First-principles data

Compound & Case & Theory & Remark & E$_{th}$ (thermochemical, 0 K) [eV] \\
\hline
gas-phase dissociative electron attachment e⁻ + Cu(acac)(CO) → Cu(CO) + acac⁻ & acac: acetylacetonato & PBE0-D3(BJ)//ωB97X-D3(BJ) & not checked against measurements & 1.65 \\
formation of the CO⁺/W(CO)$_3$⁻ ion pair in electron collisions with free W(CO)$_4$ molecules & - & ωB97M-V//ωB97X-D3(BJ) & not checked against measurements & 14.35 \\
gas-phase dissociative ionization e⁻ + Ge(CH2Ph)Cl3 → Ge(CH2Ph)Cl2⁺ + Cl + 2 e⁻ & - & ωB97M-V//ωB97X-D3(BJ) & not checked against measurements & 11.29 \\
the gas-phase dissociative electron attachment e⁻ + PCl2Br → PCl2⁻ + Br & - & r2SCAN-D4//ωB97X-D3(BJ) & not checked against measurements & 1.20 \\
electron-attachment-induced fragmentation of vapor-phase PdOBr into PdBr⁻ and neutral O & - & CCSD(T)//ωB97X-D3(BJ) & not checked against measurements & 0.31 \\
gas-phase dissociative ionization e⁻ + Fe(C4H6) → Fe + 1,3-C4H6⁺ + 2 e⁻ & ligand: butadiene & CCSD(T)//ωB97X-D3(BJ) & not checked against measurements & 9.96 \\
gas-phase dissociative electron attachment e⁻ + TaCl4(OtBu) → TaCl3(OtBu) + Cl⁻ & - & r2SCAN-D4//ωB97X-D3(BJ) & not checked against measurements & 0.46 \\
Br⁻ formation from gaseous WOBr by electron-induced ion-pair dissociation, leaving WO⁺ & - & PBE0-D3(BJ)//ωB97X-D3(BJ) & not checked against measurements & 8.57 \\
gas-phase dissociative ionization e⁻ + Si(CH2tBu)Cl3 → Si(CH2tBu)Cl2 + Cl⁺ + 2 e⁻ & - & PBE0-D3(BJ)//ωB97X-D3(BJ) & not checked against measurements & 17.59 \\
the gas-phase dissociative electron attachment e⁻ + Mo(CO)2(NO) → Mo(CO)2⁻ + NO & - & ωB97M-V//ωB97X-D3(BJ) & not checked against measurements & 1.36 \\
the gas-phase dissociative electron attachment e⁻ + SiMe2(NCO) → SiMe2 + NCO⁻ & - & ωB97M-V//ωB97X-D3(BJ) & not checked against measurements & 0.46 \\
electron-attachment-induced fragmentation of vapor-phase MoCl$_3$Br into MoCl$_3$⁻ and neutral Br & - & ωB97M-V//ωB97X-D3(BJ) & not checked against measurements & 0.10 \\
gas-phase dissociative electron attachment e⁻ + Ta(OEt)3 → Ta(OEt)2 + OEt⁻ & - & B2GP-PLYP-D3(BJ)//ωB97X-D3(BJ) & not checked against measurements; a ground state's spin is unsure & 3.30 \\
the gas-phase dissociative electron attachment e⁻ + Ni(O)H → NiH + O⁻ & - & CCSD(T)//ωB97X-D3(BJ) & not checked against measurements; a ground state's spin is unsure & 1.60 \\
gas-phase GaH⁺ production via e⁻ + GaH(PH$_3$) → GaH⁺ + PH$_3$ + 2e⁻ & - & PBE0-D3(BJ)//ωB97X-D3(BJ) & not checked against measurements & 8.67 \\
gas-phase dissociative electron attachment e⁻ + GeMe3(iPr) → GeMe3 + iPr⁻ & - & r2SCAN-D4//ωB97X-D3(BJ) & not checked against measurements & 3.24 \\
electron-attachment-induced fragmentation of vapor-phase RhCl$_2$ into RhCl⁻ and neutral Cl & - & B2GP-PLYP-D3(BJ)//ωB97X-D3(BJ) & not checked against measurements & 1.58 \\
gas-phase dissociative ionization e⁻ + Cu(acac)(C2H4) → Cu(C2H4) + acac⁺ (rearranged) + 2 e⁻ & acac: acetylacetonato & ωB97M-V//ωB97X-D3(BJ) & not checked against measurements & 12.97 \\
reaction CH$_2$=CHCN(g) + e⁻ → CHCHCN(g) + H⁻(g) & parent molecule: acrylonitrile & r2SCAN-D4//ωB97X-D3(BJ) & not checked against measurements & 3.93 \\
dissociative electron ionisation of an isolated NbI$_3$ molecule giving neutral NbI$_2$, I⁺ and 2 outgoing electrons & - & PBE0-D3(BJ)//ωB97X-D3(BJ) & not checked against measurements; includes a large, rough spin-orbit shift & 13.33 \\
gas-phase ion-pair formation e⁻ + BMe(OMe) → BMe⁺ + OCH3⁻ + e⁻ & - & CCSD(T)//ωB97X-D3(BJ) & not checked against measurements & 11.92 \\
gas-phase dissociative ionization e⁻ + Rh(CO)(PMe3) → Rh(PMe3)⁺ + CO + 2 e⁻ & - & r2SCAN-D4//ωB97X-D3(BJ) & not checked against measurements & 8.13 \\
gas-phase dissociative ionization e⁻ + SiCpF → SiCp⁺ + F + 2 e⁻ & - & CCSD(T)//ωB97X-D3(BJ) & not checked against measurements & 11.26 \\
gas-phase dissociative ionization e⁻ + MoO2Cl(OEt) → MoOCl(OEt) + O⁺ + 2 e⁻ & - & ωB97M-V//ωB97X-D3(BJ) & not checked against measurements & 19.82 \\
gas-phase electron-impact dissociative ionization InCl$_2$(NC$_4$H$_8$) + e⁻ → InCl(NC$_4$H$_8$)⁺ (weakly bound complex) + Cl + 2e⁻ & ligand: pyrrolidino & r2SCAN-D4//ωB97X-D3(BJ) & not checked against measurements & 8.66 \\
electron-attachment-induced cleavage of vapor-phase CI$_4$ into neutral CI$_3$ and the atomic iodine anion & - & ωB97M-V//ωB97X-D3(BJ) & not checked against measurements & -1.38 \\
gas-phase ion-pair formation e⁻ + TaCl5(NMe3) → TaCl4(NMe3)⁺ + Cl⁻ + e⁻ & - & B2GP-PLYP-D3(BJ)//ωB97X-D3(BJ) & not checked against measurements & 6.49 \\
gas-phase ion-pair formation e⁻ + AlMe2(GeH3) → AlMe(GeH3)⁺ + CH3⁻ + e⁻ & - & PBE0-D3(BJ)//ωB97X-D3(BJ) & not checked against measurements & 9.67 \\
IrO$_2$H⁺ + H + 2e⁻ channel in electron ionization of gaseous IrO$_2$H$_2$ & - & ωB97M-V//ωB97X-D3(BJ) & not checked against measurements & 12.80 \\
gas-phase dissociative electron attachment e⁻ + ZrCl4(thf) → ZrCl3(thf)⁻ + Cl & thf: tetrahydrofuran & ωB97M-V//ωB97X-D3(BJ) & not checked against measurements; a ground state's spin is unsure; spin-contaminated & 4.02 \\
gas-phase dissociative electron attachment e⁻ + ZrMeF3 → ZrF3⁻ + CH3 & - & CCSD(T)//ωB97X-D3(BJ) & not checked against measurements & 2.03 \\
gas-phase dissociative electron attachment e⁻ + MoCp2Cl → MoCpCl + Cp⁻ & - & B2GP-PLYP-D3(BJ)//ωB97X-D3(BJ) & not checked against measurements & 2.01 \\